Calculated properties

(111) CdF2 surface, reaction Cd(CO)* + 2 F* → Cd vacancy + CdF2(CO)(g) at a top Cd atom (originally bonded to 7 F), 1.50 nm² cell
functional: rev-vdW-DF2//r²SCAN+rVV10
remark: not checked against measurements
desorption energy of the etch product: 3.94 eV

the reaction SiF2I* → SiFI* + F* on Si-terminated Mo5Si3(110)
functional: optB88-vdW//rev-vdW-DF2
remark: not checked against measurements
reaction energy (each species adsorbed separately): 0.05 eV